Relaxed structures from a DFT study of these cases:
- B on Si's site with added H near the interface of HfO2/SiO2 on Si0.75Ge0.25(001) strained to Si
- B on Si's site near the interface of HfO2/SiO2 on Si0.75Ge0.25(001) strained to Si

They can include metastable forms and reference structures, such as a clean host or a free molecule. Learned potentials proposed many of the starting structures, and made any amorphous part.

A periodic cell (BGe22H5Hf33O130Si99, charge -2), relaxed in r2SCAN:
290
Lattice="10.8885 0 0 0 10.8885 0 1.0626 -0.3853 38.1647" pbc="T T T"
O 2.813 2.792 0.071
O 8.28 8.158 0.115
Si 4.023 3.883 0.239
Si 9.45 9.289 0.216
Si 1.573 1.768 0.344
Si 1.972 7.081 0.313
Si 4.04 9.411 0.304
Si 7.18 7.002 0.416
Si 7.475 1.821 0.514
Si 9.109 3.585 0.512
Si 0.212 8.155 1.513
Ge 2.797 0.079 1.562
Si 8.489 0.07 1.649
Si 5.644 2.795 1.62
Si 3.042 5.53 1.649
Ge 5.56 8.199 1.643
Ge 8.269 5.411 1.75
Ge 10.929 2.771 1.777
Si 4.263 1.4 2.956
Ge 1.526 4.237 3.012
Si 9.775 6.81 2.978
Si 1.483 9.543 2.985
Ge 6.99 9.637 2.988
Si 4.3 6.83 3.125
Si 9.737 1.311 3.19
Si 6.875 4.115 3.151
Si 5.575 0.066 4.383
Si 8.311 2.733 4.424
Ge 2.897 2.756 4.369
Si 0.164 5.531 4.444
Si 2.876 8.223 4.373
Ge 8.369 8.175 4.361
Si 0.225 -0.026 4.475
Si 5.607 5.501 4.519
Si 1.547 1.389 5.813
Si 6.939 1.394 5.76
Si 4.223 4.129 5.793
Si 9.692 4.119 5.785
Si 1.528 6.88 5.762
Si 6.993 6.854 5.833
Si 9.707 9.543 5.783
Si 4.243 9.576 5.777
Ge 8.319 0.028 7.133
Ge 5.57 2.738 7.145
Si 2.927 0.072 7.164
Si 11.052 2.753 7.154
Ge 2.867 5.506 7.156
Si 8.358 5.494 7.158
Si 5.613 8.224 7.166
Ge 11.025 8.169 7.171
Si 9.693 1.393 8.527
Si 1.498 4.131 8.541
Ge 6.955 4.142 8.544
Si 4.277 6.841 8.541
Ge 1.524 9.599 8.54
Si 4.25 1.395 8.591
Si 9.657 6.823 8.582
Si 6.959 9.577 8.565
Si 10.986 0.03 9.903
Si 5.647 0.069 9.941
Si 2.909 2.823 9.889
Si 5.586 5.493 9.932
Si 11.018 5.467 9.906
Ge 2.921 8.197 9.935
Si 8.311 8.215 9.927
Ge 8.309 2.709 9.953
Si 1.508 1.424 11.118
Si 9.655 4.135 11.275
Si 1.462 6.841 11.263
Si 6.945 6.848 11.273
Si 4.336 9.576 11.277
Si 9.632 9.581 11.345
Si 6.947 1.382 11.439
Si 4.269 4.142 11.354
Ge 2.929 0.139 12.477
Ge 10.997 2.665 12.529
Si 2.849 5.553 12.604
Ge 8.301 5.504 12.673
Ge 5.623 8.185 12.731
Si 11.042 8.219 12.655
Si 8.275 -0.024 12.816
Si 5.629 2.812 12.815
Si 1.598 9.64 13.844
Ge 1.524 4.074 13.855
Si 4.258 1.342 14.061
Si 9.719 1.327 14.067
Si 9.722 6.858 14.057
Si 4.039 6.971 14.057
Si 6.988 4.209 14.215
Ge 6.978 9.472 14.365
H 4.828 5.975 14.824
Si 2.614 2.509 15.199
Si 10.905 5.226 15.207
Si 0.506 0.206 15.283
Si 8.694 3.012 15.296
Si 3.189 8.798 15.325
Si 5.001 10.412 15.379
Si 8.213 7.762 15.625
O 1.526 1.406 15.742
O 9.818 4.118 15.812
B 6.367 5.474 15.76
O 7.047 6.643 15.917
H 0.783 5.85 16.309
O 3.068 3.305 16.543
O 8.102 2.285 16.643
O 11.146 10.273 16.696
H 5.227 -0.051 16.793
O 5.527 5.116 16.788
O 2.413 8.65 16.802
O 8.863 8.01 17.131
Si 1.238 9.391 17.66
Si 2.64 3.403 18.091
Si 7.933 2.635 18.205
O 1.121 4.001 18.239
O 10.06 5.895 18.196
Si 5.439 4.572 18.294
O 6.501 3.363 18.409
Si 9.78 7.483 18.369
O 11.185 8.286 18.384
O 9.297 3.418 18.658
O 3.886 4.277 18.699
O 2.732 1.944 18.767
Si 10.547 4.471 18.82
O 1.961 10.301 18.795
O 7.695 1.29 19.039
O 6.005 5.584 19.436
Si 2.096 0.774 19.671
O 9.019 7.717 19.814
O 0.588 1.28 20.044
O 6.738 9.984 20.133
Si 7.621 0.447 20.401
O 10.763 4.697 20.398
O 9.2 0.15 20.698
O 2.951 0.559 21.02
Si 6.426 5.152 20.95
Si 10.452 0.992 21.236
O 7.864 4.485 21.234
Si 9.222 7.953 21.409
Hf 6.032 8.737 21.466
O 5.305 4.129 21.569
O 7.106 1.175 21.742
O 6.42 6.61 21.681
O 3.273 5.714 21.84
O 10.391 8.909 21.788
Hf 9.746 4.423 22.001
O 4.172 8.182 22.013
O 10.071 2.373 22.074
O 9.349 6.535 22.248
O 7.884 8.523 22.239
O 2.873 3.11 22.317
O 1.577 7.657 22.319
Si 3.92 4.322 22.353
O 11.146 0.255 22.502
Si 3.043 7.149 22.533
O 5.459 10.213 22.712
Hf 3.167 1.01 22.949
O 11.315 4.781 23.315
Hf 0.735 9.202 23.297
O 2.631 9.916 23.433
Hf 7.606 6.6 23.506
Hf 6.627 0.816 23.651
O 4.956 1.918 23.685
O 1.616 1.796 23.918
O 3.882 4.542 24.017
O 6.486 4.971 23.986
Hf 10.467 1.513 24.126
O 8.438 1.955 24.146
O 8.88 4.834 24.121
O 3.377 7.172 24.206
O 5.904 7.583 24.196
Hf 1.876 3.798 24.348
Hf 4.47 9.18 24.288
O 11.488 7.8 24.829
Hf 10.454 6.003 24.9
O 8.756 7.429 24.949
O 10.663 10.572 24.895
O 6.237 10.128 25.041
Hf 5.058 5.899 25.149
O 3.734 0.317 25.192
Hf 7.512 3.568 25.172
O 11.009 3.051 25.424
O 1.402 5.458 25.633
O 6.595 1.654 25.676
Hf 4.536 2.182 25.816
O 2.717 3.005 26.094
O 5.605 3.999 26.115
Hf 2.176 7.299 26.183
O 3.734 8.747 26.189
O 6.713 6.268 26.479
O 3.778 6.005 26.676
O 8.609 9.762 26.678
O 9.815 5.982 26.775
Hf 6.798 -0.25 26.906
Hf 8.312 7.587 26.941
O 1.467 0.76 27.019
O 1.295 9.105 27.03
Hf 10.528 10.397 26.952
Hf 3.048 10.468 27.048
O 8.012 3.745 27.061
O 9.936 1.435 27.192
Hf 0.953 2.698 27.323
O 4.733 0.891 27.495
O 6.525 8.795 27.72
Hf 6.52 4.908 28.044
O 1.958 6.891 28.237
O 9.99 7.944 28.172
O 7.283 1.124 28.343
O 10.397 3.901 28.366
Hf 8.884 2.48 28.528
O 2.236 3.79 28.497
O 4.896 3.717 28.661
Hf 3.406 5.454 28.666
O 8.038 6.163 28.704
Hf 9.969 5.844 28.902
O 5.24 6.399 29.009
O 2.776 9.713 29.027
O 10.628 10.324 29.038
Hf 0.849 8.502 29.137
Hf 5.595 1.878 29.322
O 0.926 1.858 29.515
O 7.302 3.458 29.549
Hf 5.775 8.33 29.54
O 5.417 10.485 29.81
O 3.73 1.503 30.035
O 11.07 6.932 30.274
O 9.278 1.87 30.431
Hf 2.36 2.963 30.363
O 7.388 8.205 30.528
O 2.903 5.116 30.551
Hf 10.9 0.481 30.744
Hf 3.615 10.361 30.671
O 9.536 4.655 30.897
O 4.411 8.472 31.05
O 0.919 9.354 31.051
O 5.848 2.504 31.386
Hf 7.921 3.233 31.54
O 1.953 0.851 31.756
O 1.052 3.678 31.817
Si 10.571 4.493 32.118
Si 7.71 8.398 32.097
O 3.499 3.372 32.231
O 7.07 4.923 32.223
Hf 11.162 7.863 32.303
O 9.879 0.092 32.44
O 2.388 7.207 32.42
O 9.169 7.832 32.362
O 7.463 9.944 32.477
Hf 2.507 5.176 32.621
Si 4.836 2.597 32.666
O 7.8 1.7 32.78
O 11.23 5.805 32.781
O 6.499 7.583 32.91
O 3.212 9.833 32.86
O 4.266 1.111 33.034
Si 8.405 0.244 33.084
Si 2.752 0.472 33.146
O 4.721 5.938 33.093
Hf 4.05 7.946 33.115
O 9.749 3.581 33.219
Si 6.37 5.929 33.241
O 5.434 3.318 34.003
O 11.18 8.724 34.09
O 1.92 0.782 34.458
O 2.438 5.191 34.582
O 8.253 0.066 34.707
O 7.177 5.829 34.655
Si 9.966 3.432 34.883
O 3.411 7.602 34.971
O 11.496 2.882 35.209
O 8.771 2.504 35.412
O 9.625 4.913 35.419
O 9.245 7.465 35.39
O 3.475 2.541 35.471
Si 5.101 2.8 35.535
Si 10.742 8.139 35.525
Si 1.944 1.958 35.589
Si 8.475 6.058 35.623
Si 2.43 6.444 35.605
Si 7.79 1.237 35.724
O 6.178 1.563 35.659
O 11.807 6.972 35.863
O 5.428 3.792 36.786
O 10.799 9.207 36.775
O 1.845 1.268 37.045
O 2.826 5.877 37.076
O 7.853 5.987 37.117
O 8.104 0.777 37.225
H 5.752 9.6 37.257
H 10.661 3.628 37.351
O 3.984 7.935 37.977

A periodic cell (BGe22H5Hf33O130Si99, charge -2), relaxed in r2SCAN:
290
Lattice="10.8885 0 0 0 10.8885 0 1.0626 -0.3853 38.1647" pbc="T T T"
O 2.85 2.733 0.076
O 8.32 8.097 0.13
Si 4.051 3.835 0.249
Si 9.479 9.24 0.231
Si 1.601 1.719 0.346
Si 2.004 7.031 0.318
Si 4.083 9.354 0.316
Si 7.209 6.951 0.431
Si 7.504 1.769 0.516
Si 9.145 3.528 0.521
Si 0.248 8.104 1.521
Ge 2.831 0.023 1.562
Si 5.677 2.74 1.627
Si 8.515 0.017 1.658
Si 3.071 5.475 1.66
Ge 5.596 8.143 1.666
Ge 0.075 2.713 1.791
Ge 8.303 5.352 1.755
Si 4.303 1.336 2.959
Ge 1.566 4.172 3.027
Si 9.817 6.746 2.982
Si 1.528 9.482 2.993
Ge 7.031 9.575 3.007
Si 4.343 6.763 3.14
Si 9.776 1.246 3.2
Si 6.918 4.048 3.157
Si 5.614 0.004 4.393
Ge 2.942 2.688 4.379
Si 8.354 2.667 4.435
Ge 8.414 8.107 4.372
Si 2.919 8.158 4.386
Si 5.656 5.427 4.53
Si 0.203 5.467 4.455
Si 0.27 10.796 4.483
Si 1.598 1.314 5.824
Si 6.983 1.325 5.769
Si 9.74 4.048 5.798
Si 4.27 4.058 5.805
Si 1.571 6.811 5.774
Si 7.051 6.77 5.846
Si 4.291 9.506 5.789
Si 9.759 9.468 5.792
Ge 8.364 -0.05 7.134
Si 2.974 -0.004 7.182
Si 0.217 2.68 7.161
Ge 5.618 2.667 7.157
Ge 2.913 5.433 7.165
Si 8.428 5.425 7.188
Si 5.656 8.129 7.161
Ge 11.077 8.099 7.189
Si 9.753 1.307 8.521
Si 7.018 9.461 8.545
Si 4.307 1.316 8.605
Si 1.554 4.053 8.553
Ge 7.006 4.074 8.552
Si 9.752 6.739 8.626
Si 4.32 6.763 8.557
Ge 1.583 9.513 8.566
Si 5.696 -0.068 9.906
Si 11.039 -0.051 9.912
Ge 8.375 2.632 9.931
Si 2.962 2.748 9.903
Si 5.631 5.421 9.945
Si 8.371 8.126 9.94
Si 11.136 5.396 9.969
Ge 2.967 8.106 9.979
Si 1.563 1.343 11.126
Si 7.03 1.222 11.342
Si 9.72 4.054 11.263
Si 6.976 6.785 11.287
Si 4.387 9.489 11.302
Si 4.325 4.066 11.373
Si 1.602 6.734 11.401
Si 9.71 9.476 11.355
Ge 2.959 0.043 12.497
Ge 11.071 2.612 12.531
Ge 8.341 5.414 12.643
Si 5.675 2.589 12.659
Si 11.075 8.105 12.709
Si 8.36 -0.091 12.791
Si 3.062 5.493 12.802
Ge 5.68 8.124 12.777
Ge 1.564 4.031 13.882
Si 1.637 9.541 13.875
Si 7.078 3.894 13.993
Si 4.291 1.286 14.051
Si 9.803 1.25 14.052
Si 9.678 6.769 14.098
Si 4.332 6.887 14.339
Ge 7.027 9.484 14.346
H 6.097 4.607 14.859
Si 2.654 2.468 15.216
Si 10.899 5.152 15.221
Si 0.571 0.14 15.288
Si 8.741 2.872 15.309
Si 3.244 8.753 15.363
Si 5.045 10.393 15.39
Si 8.15 7.754 15.632
O 1.605 1.326 15.75
O 9.818 4.026 15.809
B 5.611 6.302 15.86
O 6.905 6.728 15.976
H 0.779 5.773 16.322
O 3.088 3.273 16.566
O 8.151 2.158 16.665
O 11.17 10.242 16.708
H 5.304 -0.049 16.792
O 5.033 5.681 16.933
O 2.464 8.659 16.852
O 8.846 8.014 17.112
Si 1.256 9.373 17.689
O 6.489 3.698 17.894
Si 7.817 2.78 18.121
Si 2.615 3.381 18.105
O 1.081 3.965 18.23
Si 5.315 4.764 18.234
O 10.049 5.902 18.156
Si 9.764 7.485 18.347
O 11.181 8.265 18.38
O 9.211 3.477 18.631
O 3.849 4.251 18.743
O 2.708 1.92 18.773
Si 10.507 4.477 18.794
O 1.926 10.286 18.854
O 7.321 1.643 19.149
O 5.951 5.603 19.465
Si 2.067 0.776 19.702
O 8.976 7.719 19.779
O 0.574 1.32 20.073
O 6.646 10.132 20.12
Si 7.494 0.622 20.386
O 10.718 4.717 20.371
O 9.103 0.347 20.497
Si 6.376 5.208 20.977
O 2.923 0.58 21.053
Si 10.357 1.069 21.197
O 7.821 4.551 21.243
Si 9.185 7.998 21.368
Hf 5.991 8.837 21.448
O 5.273 4.173 21.6
O 6.371 6.68 21.68
O 10.366 8.959 21.695
O 7.088 1.234 21.815
O 3.245 5.768 21.832
Hf 9.71 4.485 21.988
O 4.142 8.244 22.021
O 10.004 2.443 22.059
O 9.313 6.6 22.242
O 7.849 8.595 22.189
O 2.844 3.155 22.332
O 1.543 7.711 22.296
Si 3.881 4.377 22.365
O 10.95 0.281 22.488
Si 3.008 7.204 22.523
O 5.41 10.277 22.726
Hf 3.15 1.053 22.973
O 11.278 4.828 23.304
Hf 0.673 9.246 23.262
O 2.558 9.967 23.433
Hf 7.563 6.656 23.494
Hf 6.593 0.857 23.703
O 4.932 1.978 23.722
O 1.549 1.818 23.87
O 3.831 4.606 24.023
O 6.449 5.028 23.983
Hf 10.407 1.546 24.116
O 8.839 4.883 24.111
O 8.393 2.006 24.169
O 3.334 7.225 24.197
O 5.867 7.632 24.207
Hf 1.83 3.825 24.335
Hf 4.421 9.217 24.284
O 11.444 7.843 24.8
Hf 10.413 6.046 24.888
O 8.713 7.474 24.945
O 10.626 10.61 24.895
O 6.189 10.157 25.062
O 3.693 0.353 25.187
Hf 7.473 3.62 25.173
Hf 5.023 5.946 25.152
O 10.976 3.085 25.416
O 1.362 5.498 25.619
O 6.564 1.689 25.708
Hf 4.503 2.217 25.838
O 2.673 3.032 26.077
O 5.565 4.038 26.109
Hf 2.131 7.334 26.168
O 3.696 8.778 26.185
O 6.682 6.292 26.484
O 3.735 6.044 26.671
O 8.573 9.793 26.685
O 9.78 6.016 26.767
Hf 6.753 -0.231 26.928
Hf 8.276 7.616 26.941
Hf 10.493 10.429 26.946
O 1.434 0.788 27.018
O 1.254 9.129 27.025
Hf 3.013 10.493 27.05
O 7.978 3.774 27.063
O 9.907 1.466 27.192
Hf 0.917 2.726 27.313
O 4.703 0.902 27.501
O 6.501 8.804 27.727
Hf 6.488 4.93 28.048
O 1.913 6.912 28.229
O 9.95 7.966 28.18
O 7.257 1.144 28.357
O 10.367 3.927 28.363
Hf 8.853 2.506 28.53
O 2.21 3.809 28.486
O 4.866 3.724 28.655
Hf 3.363 5.482 28.655
O 8.006 6.182 28.709
Hf 9.937 5.869 28.9
O 5.203 6.411 29.006
O 2.743 9.73 29.024
O 10.601 10.347 29.036
Hf 0.814 8.524 29.134
Hf 5.571 1.899 29.328
O 0.905 1.88 29.517
Hf 5.755 8.336 29.549
O 7.275 3.482 29.556
O 5.392 10.485 29.805
O 3.709 1.511 30.038
O 11.041 6.949 30.275
O 9.256 1.888 30.429
Hf 2.345 2.98 30.354
O 2.878 5.131 30.544
O 7.365 8.201 30.539
Hf 10.882 0.5 30.741
Hf 3.591 10.366 30.669
O 9.519 4.662 30.907
O 4.388 8.477 31.053
O 0.898 9.366 31.05
O 5.835 2.508 31.39
Hf 7.906 3.243 31.545
O 1.935 0.856 31.757
O 1.042 3.687 31.816
Si 10.559 4.497 32.123
Si 7.694 8.407 32.105
O 3.493 3.386 32.224
O 7.059 4.932 32.234
Hf 11.147 7.871 32.304
O 9.864 0.1 32.435
O 2.374 7.215 32.425
O 9.155 7.849 32.373
O 7.444 9.957 32.469
Hf 2.494 5.184 32.618
Si 4.822 2.603 32.669
O 7.789 1.71 32.787
O 11.217 5.812 32.781
O 6.487 7.594 32.928
O 3.196 9.837 32.861
O 4.247 1.117 33.032
Si 8.391 0.251 33.081
Si 2.735 0.476 33.145
O 4.712 5.945 33.097
Hf 4.035 7.952 33.123
O 9.75 3.578 33.227
Si 6.361 5.938 33.253
O 5.426 3.311 34.01
O 11.176 8.712 34.102
O 1.911 0.777 34.463
O 2.434 5.181 34.579
O 8.251 0.056 34.702
O 7.172 5.829 34.666
Si 9.969 3.421 34.891
O 3.402 7.594 34.979
O 11.499 2.873 35.222
O 8.778 2.488 35.422
O 9.624 4.899 35.429
O 9.244 7.451 35.404
O 3.477 2.529 35.482
Si 5.104 2.783 35.542
Si 10.744 8.119 35.536
Si 1.947 1.946 35.599
Si 8.473 6.044 35.633
Si 2.43 6.426 35.61
Si 7.796 1.221 35.728
O 6.184 1.548 35.661
O 11.807 6.949 35.872
O 5.44 3.767 36.798
O 10.811 9.179 36.792
O 1.858 1.244 37.052
O 2.836 5.846 37.073
O 7.857 5.959 37.129
O 8.117 0.744 37.224
H 5.804 9.536 37.272
H 10.697 3.574 37.361
O 4.032 7.872 37.987

A periodic cell (BGe22H5Hf33O130Si99, charge -1, net moment 1 μB), relaxed in r2SCAN:
290
Lattice="10.8885 0 0 0 10.8885 0 1.0626 -0.3853 38.1647" pbc="T T T"
O 2.802 2.79 0.075
O 8.268 8.158 0.118
Si 4.012 3.881 0.24
Si 9.439 9.288 0.216
Si 1.56 1.767 0.345
Si 1.96 7.079 0.314
Si 4.026 9.411 0.298
Si 7.168 7 0.415
Si 7.465 1.82 0.511
Si 9.099 3.588 0.507
Si 0.201 8.155 1.515
Ge 2.786 0.077 1.56
Si 5.634 2.793 1.623
Ge 5.546 8.199 1.639
Si 8.476 0.069 1.65
Ge 8.259 5.411 1.749
Si 3.03 5.527 1.651
Ge 10.916 2.772 1.776
Si 4.25 1.398 2.956
Ge 1.513 4.235 3.011
Si 9.762 6.811 2.979
Si 1.472 9.544 2.985
Ge 6.975 9.635 2.985
Si 6.866 4.115 3.15
Si 4.289 6.831 3.123
Si 9.724 1.314 3.189
Si 5.564 0.065 4.384
Si 8.299 2.734 4.431
Ge 2.884 2.757 4.37
Si 0.153 5.53 4.446
Si 2.865 8.224 4.377
Ge 8.354 8.178 4.362
Si 0.212 -0.024 4.478
Si 5.597 5.499 4.521
Si 1.535 1.39 5.815
Si 6.926 1.393 5.762
Si 4.21 4.129 5.794
Si 9.681 4.12 5.788
Si 1.516 6.88 5.764
Si 6.981 6.855 5.835
Si 9.692 9.544 5.784
Si 4.232 9.576 5.779
Ge 8.306 0.029 7.139
Ge 5.557 2.738 7.149
Si 2.914 0.071 7.169
Si 11.041 2.755 7.161
Ge 2.855 5.507 7.161
Si 8.345 5.494 7.164
Si 5.601 8.226 7.172
Ge 11.013 8.17 7.174
Si 9.68 1.395 8.533
Si 1.487 4.133 8.546
Ge 6.943 4.14 8.548
Si 4.263 6.843 8.546
Ge 1.511 9.599 8.543
Si 4.237 1.396 8.595
Si 9.645 6.826 8.586
Si 6.947 9.578 8.571
Si 10.975 0.03 9.91
Si 5.634 0.071 9.949
Si 2.896 2.824 9.897
Si 5.575 5.492 9.939
Si 11.007 5.468 9.912
Ge 2.906 8.2 9.943
Si 8.298 8.216 9.936
Ge 8.296 2.712 9.961
Si 1.495 1.426 11.126
Si 9.642 4.137 11.28
Si 1.447 6.844 11.27
Si 6.931 6.85 11.28
Si 4.321 9.579 11.283
Si 6.933 1.386 11.446
Si 4.255 4.144 11.36
Si 9.619 9.582 11.353
Ge 2.916 0.142 12.487
Ge 10.983 2.668 12.539
Si 2.834 5.554 12.612
Ge 8.291 5.509 12.681
Ge 5.609 8.185 12.741
Si 11.029 8.222 12.666
Si 8.259 -0.022 12.827
Si 5.615 2.815 12.825
Ge 1.509 4.076 13.864
Si 1.584 9.644 13.851
Si 4.246 1.344 14.072
Si 9.704 1.33 14.076
Si 9.709 6.862 14.069
Si 4.023 6.97 14.066
Si 6.979 4.21 14.218
Ge 6.96 9.473 14.374
H 4.799 5.979 14.849
Si 2.6 2.511 15.208
Si 10.893 5.229 15.22
Si 0.492 0.21 15.291
Si 8.682 3.015 15.307
Si 3.173 8.799 15.331
Si 4.987 10.414 15.395
Si 8.196 7.765 15.638
O 1.513 1.408 15.754
O 9.805 4.122 15.823
B 6.364 5.468 15.771
O 7.037 6.639 15.931
H 0.77 5.854 16.321
O 3.055 3.315 16.547
O 8.082 2.296 16.655
O 11.128 10.271 16.699
H 5.21 -0.05 16.809
O 5.526 5.099 16.796
O 2.395 8.646 16.805
O 8.843 8.019 17.143
Si 1.221 9.39 17.661
Si 2.627 3.413 18.095
Si 7.924 2.64 18.218
O 1.109 4.013 18.243
O 10.04 5.902 18.206
Si 5.43 4.569 18.306
O 6.491 3.362 18.442
Si 9.762 7.49 18.378
O 11.169 8.289 18.393
O 9.288 3.424 18.669
O 3.876 4.279 18.708
O 2.712 1.951 18.766
Si 10.535 4.479 18.825
O 1.946 10.302 18.792
O 7.702 1.289 19.049
O 5.994 5.593 19.441
Si 2.073 0.778 19.659
O 9.006 7.727 19.827
O 0.564 1.28 20.039
O 6.724 9.996 20.149
Si 7.606 0.46 20.416
O 10.756 4.705 20.404
O 9.177 0.158 20.743
O 2.931 0.559 21.01
Si 6.415 5.158 20.953
Si 10.444 0.998 21.245
O 7.855 4.496 21.245
Si 9.21 7.962 21.42
Hf 6.024 8.741 21.472
O 5.295 4.134 21.573
O 7.071 1.196 21.749
O 6.407 6.617 21.687
O 3.262 5.725 21.834
O 10.374 8.922 21.809
Hf 9.738 4.432 22.001
O 4.167 8.191 22.045
O 10.07 2.38 22.087
O 2.859 3.116 22.313
Si 3.905 4.33 22.345
O 9.341 6.543 22.258
O 1.569 7.668 22.324
O 7.869 8.529 22.252
O 11.164 0.267 22.504
Si 3.032 7.153 22.541
O 5.436 10.226 22.723
Hf 3.14 1.009 22.925
O 11.309 4.791 23.32
Hf 0.727 9.208 23.307
O 2.626 9.925 23.446
Hf 7.597 6.598 23.509
Hf 6.598 0.827 23.652
O 4.908 1.91 23.709
O 1.622 1.804 23.927
O 3.865 4.554 24.009
O 6.482 4.967 23.989
Hf 10.464 1.52 24.13
O 8.875 4.834 24.127
O 8.429 1.947 24.154
O 3.365 7.171 24.215
O 5.895 7.58 24.212
Hf 1.866 3.812 24.348
Hf 4.465 9.171 24.29
O 11.482 7.803 24.838
Hf 10.444 6.008 24.905
O 10.654 10.577 24.896
O 8.747 7.426 24.958
O 6.235 10.132 25.04
O 3.727 0.31 25.226
Hf 7.514 3.57 25.178
Hf 5.05 5.89 25.152
O 11.007 3.051 25.428
O 1.393 5.456 25.642
O 6.586 1.652 25.678
Hf 4.542 2.169 25.852
O 2.727 2.998 26.081
O 5.598 3.984 26.107
Hf 2.174 7.295 26.185
O 3.729 8.749 26.194
O 6.708 6.254 26.487
O 3.773 5.997 26.678
O 8.614 9.749 26.68
O 9.803 5.974 26.779
Hf 6.828 -0.258 26.903
Hf 8.308 7.568 26.949
O 1.464 0.755 27.017
O 1.294 9.101 27.037
Hf 10.532 10.397 26.956
O 8.005 3.736 27.069
Hf 3.035 10.456 27.067
O 9.93 1.43 27.195
Hf 0.949 2.695 27.329
O 4.705 0.888 27.51
O 6.502 8.809 27.718
Hf 6.517 4.899 28.055
O 1.961 6.889 28.242
O 9.983 7.931 28.182
O 7.269 1.12 28.341
O 10.394 3.893 28.367
Hf 8.882 2.473 28.539
O 2.239 3.778 28.492
O 4.903 3.682 28.643
Hf 3.397 5.449 28.669
O 8.031 6.156 28.711
Hf 9.962 5.835 28.917
O 5.235 6.385 29.013
O 2.777 9.707 29.037
O 10.624 10.317 29.037
Hf 0.842 8.493 29.146
Hf 5.596 1.868 29.355
O 0.921 1.85 29.511
Hf 5.764 8.325 29.547
O 7.302 3.449 29.561
O 5.413 10.485 29.826
O 3.725 1.499 30.049
O 11.072 6.919 30.277
O 9.276 1.862 30.435
Hf 2.351 2.956 30.369
O 7.38 8.199 30.525
O 2.9 5.101 30.55
Hf 3.611 10.358 30.687
Hf 10.896 0.473 30.75
O 9.533 4.653 30.895
O 4.405 8.466 31.053
O 0.909 9.346 31.054
O 5.842 2.496 31.397
Hf 7.921 3.229 31.556
O 1.943 0.845 31.759
O 1.044 3.673 31.819
Si 10.565 4.491 32.12
Si 7.704 8.388 32.097
O 3.491 3.365 32.235
O 7.06 4.915 32.225
Hf 11.155 7.856 32.312
O 9.873 0.082 32.442
O 2.383 7.201 32.421
O 9.163 7.82 32.356
O 7.458 9.934 32.477
Hf 2.504 5.171 32.628
Si 4.825 2.589 32.675
O 7.794 1.688 32.781
O 11.224 5.8 32.786
O 6.489 7.575 32.907
O 3.2 9.826 32.863
O 4.255 1.101 33.035
Si 8.399 0.232 33.088
O 4.71 5.931 33.095
Hf 4.042 7.939 33.125
Si 2.739 0.465 33.153
O 9.734 3.578 33.213
Si 6.36 5.922 33.243
O 5.425 3.312 34.008
O 11.17 8.721 34.093
O 1.907 0.775 34.463
O 2.427 5.185 34.586
O 8.244 0.057 34.71
O 7.166 5.824 34.656
Si 9.954 3.427 34.882
O 3.4 7.594 34.975
O 11.483 2.878 35.204
O 8.758 2.499 35.408
O 9.614 4.908 35.415
O 9.234 7.462 35.39
O 3.463 2.535 35.471
Si 5.09 2.792 35.54
Si 10.73 8.135 35.528
Si 1.931 1.956 35.59
Si 8.464 6.054 35.623
Si 2.417 6.438 35.61
Si 7.779 1.231 35.723
O 6.166 1.555 35.661
O 11.795 6.968 35.865
O 5.418 3.787 36.788
O 10.788 9.205 36.776
O 1.829 1.269 37.048
O 2.813 5.87 37.08
O 7.844 5.982 37.117
O 8.095 0.774 37.225
H 10.65 3.63 37.345
H 5.736 9.599 37.251
O 3.97 7.932 37.977
